AuSi2 [Pbca] by PBEsol → ΔHf 0.0 eV per atom
In3GaAl3P7 [R3m] by HSE06 → unit-cell edge length a 3.994 angstrom, lattice constant c 68.66 angstrom, theoretical density 3.738 g/cm³, average nearest-neighbor distance ⟨dNN⟩ 2.409 angstrom
Ca6SnSiO2 [P4/mmm] by PBEsol → calculated Eg 0.0 eV
ZrNbSiGe [Pmmm] by r2SCAN → unit-cell edge length a 3.763 angstrom, unit-cell edge length b 3.824 angstrom, lattice constant c 4.853 angstrom, theoretical density 6.773 g/cm³, average nearest-neighbor distance ⟨dNN⟩ 2.682 angstrom, shortest Si–X distance (X in the first shell) 2.682 angstrom